PbCdSnS3 (#156); r2SCAN meta-GGA; directionally averaged hole effective mass (harmonic mean): 0.456 m0
ScIn3S6 (R-3), +1% biaxial strain in the (10-10) plane; DFT (PBEsol); total energy per atom referenced to zero strain: 1.464 meV atom⁻¹; half-trace of the in-plane stress tensor (compression negative): 1.143 GPa